Formula & Symmetry & Functional & K_0 [GPa] \\
\hline
Sc2NiRu2Si (scandium nickel ruthenium silicide) & Cmcm & GGA-PBEsol & 180 \\